* orthorhombic AgPAsI(110) surface (Pmm2, No. 25), 5.5-Å-thick slab: DFT-r2SCAN ionization energy 4.90 eV
* monoclinic ZnCd$_{2}$Hg$_{3}$S$_{3}$Te$_{3}$(010) surface (Cm, No. 8), 19.5-Å-thick slab: DFT-PBEsol ionization energy 5.18 eV
* GaSe, atomically thin sheet: DFT-HSE06 ionization energy 6.30 eV
* rhombohedral SnGeSSe(11$\bar{2}$0) surface (R3m, No. 160), 8.0-Å-thick slab: DFT-PBEsol ionization energy 4.71 eV
* tetragonal GeSiO$_{4}$(100) surface (P$\bar{4}$2$_{1}$m, No. 113), 4.4-Å-thick slab: DFT-r2SCAN ionization energy 8.31 eV
* zinc-blende TiC (F-43m), (110) surface, 8.3 Å film: DFT-PBEsol ionization energy 3.47 eV
* monoclinic Ga$_{2}$S$_{3}$(010) surface, 6.4-Å-thick slab: DFT-PBE ionization energy 5.84 eV
* orthorhombic InGa$_{2}$As$_{3}$(100) surface (Imm2, No. 44), 4.1-Å-thick slab: HSEsol ionization energy 5.62 eV
* CaMg2Bi2 (P-3m1), (0001) surface, 7.6 Å film: DFT-PBE ionization energy 3.93 eV
* orthorhombic WMoSe$_{4}$ (Pmma, No. 51), atomically thin sheet, 2 monolayers: HSE06@PBE ionization energy 5.18 eV
* trigonal HfSSe (P$\bar{3}$m1, No. 164), atomically thin sheet, number of layers: 1: DFT (LDA) ionization energy 5.88 eV
* monoclinic HfSn$_{2}$S$_{5}$Se (Cm, No. 8), atomically thin sheet, 2 monolayers: rev-vdW-DF2 (remark: doubtful) ionization energy 6.41 eV